Calculated properties

## Ru(0001) with O adatoms occupying 25% of the hcp hollow sites in a (2×2) array, reaction [C6H6N]H* + Ru(EtCp)2 → [C6H6N]Ru(EtCp)* + EtCpH (Ru(EtCp)2 = bis(ethylcyclopentadienyl)ruthenium) at a full inhibitor layer of aniline (bound by aniline → C6H6N* + ½ H2; 4.0 per nm²), less one molecule per cell,, 1.76 nm² cell
r2SCAN+rVV10 results
H–C distance between the reacting atoms in the transition state: 1.35 Å
Ru–N distance between the reacting atoms in the transition state: 2.12 Å
N–H distance between the reacting atoms in the transition state: 1.35 Å
minimum reacting Ru-C separation at the transition state among 5: 2.14 Å
longest reacting Ru–C distance at the TS (of 5): 3.10 Å

## bare W(110) slab, reaction [C6H6N]* + HfCl4 → Cl* + [C6H6N]HfCl3* at a full inhibitor layer of aniline (bound by aniline → C6H6N* + ½ H2; 2.7 per nm²), 1.48 nm² cell
rev-vdW-DF2//r2SCAN+rVV10 results
remark: not checked against measurements
ΔE, separated reactants → adsorbed products: -0.97 eV

## clean TiN(100) surface, trihydrido(trimethylamine)aluminium adsorbed on a full inhibitor layer of butanethiol (bound by BuSH → C4H9S* + ½ H2; 5.6 per nm²), 1.78 nm² cell
r2SCAN+rVV10 results
remark: not checked against measurements; the reference layer relaxed to a lower form
molecular adsorption energy (negative if bound): -0.28 eV

## methylated amorphous SiO2 (a model of SiOCH), with 2.8 Si-CH3 and 1.4 OH per nm², reaction AlH3(NMe3) → AlH3* + NMe3 (AlH3(NMe3) = trihydrido(trimethylamine)aluminium) at a full inhibitor layer of (dimethylamino)trimethylsilane (bound by SiMe3(NMe2) + H* → SiC3H9* + C2H7N; 0.7 per nm²), 1.45 nm² cell
ωB97M-V//r2SCAN+rVV10 results
remark: not checked against measurements; one patch of a glass that a learned potential made; the slab may have a lower form
ΔE, separated reactants → adsorbed products: 0.20 eV
ΔE_r for non-interacting reactants going to non-interacting products: 0.59 eV

## a-HfO2 (6.7 OH/nm²), diethylzinc adsorbed on a full inhibitor layer of aniline (bound by aniline + OH* → C6H6N* + H2O; 4.2 per nm²), 1.19 nm² cell
r2SCAN+rVV10 results
remark: one patch of a glass that a learned potential made
d_min(Zn_molecule–C_inhibitor): 3.04 Å
precursor Zn height above the top non-hydrogen atom of the undisturbed layer: 0.0 Å
net Bader charge of the adsorbed molecule: -0.03 e

## bare Cu(111), (benzene)(1,3-cyclohexadiene)ruthenium adsorbed, 0.88 nm² cell
rev-vdW-DF2//r2SCAN+rVV10 results
remark: this method missed its lab check on desorption
molecular adsorption energy (negative if bound): -0.67 eV